DFT results

As1 Mg1 P1 Si1 in I2₁2₁2₁ | SCAN+rVV10 (remark: doubtful: it includes the strain energy of another functional's geometry) | energy relative to the composition-weighted average of MgSiP₂ and MgSiAs₂ in their I4̄2d forms 5.094 meV/atom